product-side complex on the gas-phase ligand-exchange pathway from GaF$_3$ + SiH(CH$_3$)$_3$ to GaHF$_2$ + SiF(CH$_3$)$_3$, S = 0 by PBE0-D3(BJ)//ωB97X-D3(BJ) (remark: not checked against measurements) → enthalpy relative to the separated reactants at 298 K -163.6 kJ mol⁻¹